thermal ALD of Cu on Cu(111) from Cu(hfac)2, then O3, then H2, doses: 10 Pa for 2 s then 100 Pa for 10 s then 100 Pa for 10 s, with 5 s purges, hfac: hexafluoroacetylacetonate
functional: a mean-field microkinetic model on optB88-vdW//rev-vdW-DF2 (worse than guessing on published processes)
remark: this model missed its lab check; the precursor already loosens a ligand as it lands; the model has no sink for the precursor's carbon, so any that stays limits growth; saturation is unsure, as dense layers rebuild the surface; self-limited growth
net number of Cu atoms deposited per unit area per cycle at 400 °C: 1.8 atoms/nm²

thermal ALD of CuAl2 on Al-terminated θ-CuAl2(001) from [Cu(Me-amd)]2, then Al(CH3)3, then H2, doses: 10 Pa for 2 s then 100 Pa for 10 s then 100 Pa for 10 s, with 5 s purges, Me-amd: N,N'-dimethylacetamidinate
functional: a mean-field microkinetic model on optB88-vdW//rev-vdW-DF2 (worse than guessing on published processes)
remark: this model missed its lab check; growth from the precursor alone may be false; the precursor already loosens a ligand as it lands; the model has no sink for the precursor's carbon, so any that stays limits growth; saturation is unsure, as dense layers rebuild the surface; the cycles deposit an excess of the co-reactant's metal, with solid AlN favoured; the co-reactant alone keeps depositing its own metal; not yet steady
net number of Cu atoms deposited per unit area per cycle at 400 °C: 0.095 atoms/nm²